Calculated properties

formula & symmetry & theory & result \\
\hline
LaNi3Ga2 & P6/mmm & DFT-r2SCAN & intraband plasma frequency 4.89 eV; rms band velocity at the Fermi level 5.17 ×10⁵ m/s; ρ$_{0λ}$ product 11.5 ×10⁻¹⁶ Ω m²; lowest plasma frequency ω$_{p}$ 3.49 eV; maximum Drude plasma frequency 6.89 eV; ρλ along the most favorable axis 6.72 ×10⁻¹⁶ Ω m² \\
tetragonal In$_{2}$IrLaTe & P4/mmm & r2SCAN+rVV10 & intraband plasma frequency 2.62 eV; rms band velocity at the Fermi level 6.31 ×10⁵ m/s; ρ$_{0λ}$ product 46.9 ×10⁻¹⁶ Ω m²; lowest plasma frequency ω$_{p}$ 2.31 eV; maximum Drude plasma frequency 2.77 eV; ρλ along the most favorable axis 43.3 ×10⁻¹⁶ Ω m² \\
hexagonal AlTa$_{4}$C$_{2}$As & P-6m2 & DFT-r2SCAN & intraband plasma frequency 4.59 eV; rms band velocity at the Fermi level 5.97 ×10⁵ m/s; ρ$_{0λ}$ product 15.1 ×10⁻¹⁶ Ω m²; lowest plasma frequency ω$_{p}$ 2.19 eV; maximum Drude plasma frequency 5.40 eV; ρλ along the most favorable axis 10.9 ×10⁻¹⁶ Ω m² \\
tetragonal Pt$_{2}$HfY$_{2}$ & P4/mbm & DFT-r2SCAN & intraband plasma frequency 3.19 eV; rms band velocity at the Fermi level 3.32 ×10⁵ m/s; ρ$_{0λ}$ product 18.0 ×10⁻¹⁶ Ω m²; lowest plasma frequency ω$_{p}$ 3.02 eV; maximum Drude plasma frequency 3.27 eV; ρλ along the most favorable axis 17.9 ×10⁻¹⁶ Ω m² \\
Ba4SrAg5 & P4/mmm & DFT-r2SCAN & intraband plasma frequency 4.07 eV; rms band velocity at the Fermi level 4.81 ×10⁵ m/s; ρ$_{0λ}$ product 15.6 ×10⁻¹⁶ Ω m²; lowest plasma frequency ω$_{p}$ 4.02 eV; maximum Drude plasma frequency 4.09 eV; ρλ along the most favorable axis 14.6 ×10⁻¹⁶ Ω m² \\
MnCo2ZnN & P4/mmm & DFT-r2SCAN & intraband plasma frequency 3.83 eV; rms band velocity at the Fermi level 3.42 ×10⁵ m/s; ρ$_{0λ}$ product 12.7 ×10⁻¹⁶ Ω m²; lowest plasma frequency ω$_{p}$ 3.15 eV; maximum Drude plasma frequency 4.91 eV; ρλ along the most favorable axis 7.38 ×10⁻¹⁶ Ω m² \\
monoclinic NiFe & C2/m & DFT-r2SCAN & intraband plasma frequency 6.49 eV; rms band velocity at the Fermi level 4.93 ×10⁵ m/s; ρ$_{0λ}$ product 7.76 ×10⁻¹⁶ Ω m²; lowest plasma frequency ω$_{p}$ 6.01 eV; maximum Drude plasma frequency 7.08 eV; ρλ along the most favorable axis 5.87 ×10⁻¹⁶ Ω m² \\
monoclinic Ni$_{6}$CoNb & C2/m & DFT-r2SCAN & intraband plasma frequency 3.11 eV; rms band velocity at the Fermi level 2.29 ×10⁵ m/s; ρ$_{0λ}$ product 14.0 ×10⁻¹⁶ Ω m²; lowest plasma frequency ω$_{p}$ 2.71 eV; maximum Drude plasma frequency 3.55 eV; ρλ along the most favorable axis 10.8 ×10⁻¹⁶ Ω m² \\
Cu13As2 & P-1 & DFT-r2SCAN & intraband plasma frequency 5.10 eV; rms band velocity at the Fermi level 6.63 ×10⁵ m/s; ρ$_{0λ}$ product 13.2 ×10⁻¹⁶ Ω m²; lowest plasma frequency ω$_{p}$ 4.59 eV; maximum Drude plasma frequency 5.42 eV; ρλ along the most favorable axis 12.0 ×10⁻¹⁶ Ω m² \\
orthorhombic ZnRu$_{2}$Y$_{2}$ & Immm & DFT-r2SCAN & intraband plasma frequency 4.53 eV; rms band velocity at the Fermi level 4.81 ×10⁵ m/s; ρ$_{0λ}$ product 12.4 ×10⁻¹⁶ Ω m²; lowest plasma frequency ω$_{p}$ 3.48 eV; maximum Drude plasma frequency 5.55 eV; ρλ along the most favorable axis 9.00 ×10⁻¹⁶ Ω m² \\
cubic AlGaAu & F-43m & DFT-r2SCAN & intraband plasma frequency 8.11 eV; rms band velocity at the Fermi level 12.9 ×10⁵ m/s; ρ$_{0λ}$ product 10.0 ×10⁻¹⁶ Ω m² \\
monoclinic HfScCa$_{2}$Sb$_{4}$ & P2/m & r2SCAN+rVV10 & intraband plasma frequency 2.98 eV; rms band velocity at the Fermi level 6.11 ×10⁵ m/s; ρ$_{0λ}$ product 35.5 ×10⁻¹⁶ Ω m²; lowest plasma frequency ω$_{p}$ 2.26 eV; maximum Drude plasma frequency 3.30 eV; ρλ along the most favorable axis 28.6 ×10⁻¹⁶ Ω m² \\
hexagonal PtLaSb & P6$_{3}$/mmc & r2SCAN+rVV10 & intraband plasma frequency 1.85 eV; rms band velocity at the Fermi level 3.58 ×10⁵ m/s; ρ$_{0λ}$ product 60.2 ×10⁻¹⁶ Ω m²; lowest plasma frequency ω$_{p}$ 1.13 eV; maximum Drude plasma frequency 2.12 eV; ρλ along the most favorable axis 47.7 ×10⁻¹⁶ Ω m² \\
orthorhombic InMg$_{5}$ & Cmmm & DFT-r2SCAN & intraband plasma frequency 7.34 eV; rms band velocity at the Fermi level 11.1 ×10⁵ m/s; ρ$_{0λ}$ product 10.5 ×10⁻¹⁶ Ω m²; lowest plasma frequency ω$_{p}$ 7.22 eV; maximum Drude plasma frequency 7.42 eV; ρλ along the most favorable axis 10.3 ×10⁻¹⁶ Ω m² \\
monoclinic Zr$_{4}$AsTe$_{5}$ & C2/m & r2SCAN+rVV10 & intraband plasma frequency 2.33 eV; rms band velocity at the Fermi level 4.03 ×10⁵ m/s; ρ$_{0λ}$ product 38.9 ×10⁻¹⁶ Ω m²; lowest plasma frequency ω$_{p}$ 1.21 eV; maximum Drude plasma frequency 3.23 eV; ρλ along the most favorable axis 20.9 ×10⁻¹⁶ Ω m² \\
hexagonal AlNb$_{2}$B$_{6}$ & P6/mmm & DFT-r2SCAN & intraband plasma frequency 5.66 eV; rms band velocity at the Fermi level 6.26 ×10⁵ m/s; ρ$_{0λ}$ product 10.5 ×10⁻¹⁶ Ω m²; lowest plasma frequency ω$_{p}$ 4.95 eV; maximum Drude plasma frequency 5.98 eV; ρλ along the most favorable axis 9.19 ×10⁻¹⁶ Ω m² \\